First-principles data

[GGA-PBEsol] rhombohedral nickel carbide, (10-10) face, 6.5 Å film: specific surface energy = 2.49 J m⁻²
[PET-OMat-S (machine-learned potential)] Co1 Ni1 O2 in R-3m, (11-20) face, 8.3 Å film: specific surface energy = 0.90 J m⁻²
[SevenNet-l3i5 (machine-learned potential)] ordered In0.5Al0.5N in P3m1, (11-20) face, 5.0 Å film: specific surface energy = 1.36 J m⁻²
[MACE-MPA-0 (machine-learned potential)] rock-salt HfN in Fm-3m, (001) surface, 18.0 Å film: specific surface energy = 1.38 J m⁻²
[SevenNet-l3i5 (machine-learned potential)] ordered K0.5Na0.5F in R-3m, (11-20) face, 3.5 Å film: specific surface energy = 0.36 J m⁻²
[PET-OMAD-S+D3(BJ) (machine-learned potential)] As2 Ga2 In1 P1 in P3m1, (11-20) face, 8.1 Å film: specific surface energy = 0.85 J m⁻²
[PW91] stishovite (silica), (001) face, 6.7 Å film (remark: doubtful: it includes the strain energy of another functional's geometry): specific surface energy = 2.83 J m⁻² [experiment: SiO2 (phase not stated): mean surface energy 0.287 J/m²]
[vdW-DF] Co2 Ge1 Ni1 Si1 in P-6m2, (11-20) face, 3.8 Å film (remark: doubtful: it includes the strain energy of another functional's geometry): specific surface energy = 1.43 J m⁻²
[PBEsol+D3] ordered Ga0.4Al0.6As0.2Sb0.8 in R3m, (11-20) face, 4.3 Å film (remark: doubtful: it includes the strain energy of another functional's geometry): specific surface energy = 0.66 J m⁻²
[DFT-LDA] TiO (titanium monoxide) in P-6m2, (11-20) face, 7.0 Å film (remark: doubtful: it includes the strain energy of another functional's geometry): specific surface energy = 2.83 J m⁻²
[GGA-PBE] ordered Zr0.5Ti0.5N in P-6m2, (11-20) face, 9.2 Å film: specific surface energy = 2.39 J m⁻²
[r²SCAN] ordered Mg0.25Cd0.25Zn0.5S in P3m1, (11-20) face, 7.8 Å film (remark: doubtful: it includes the strain energy of another functional's geometry): specific surface energy = 0.48 J m⁻²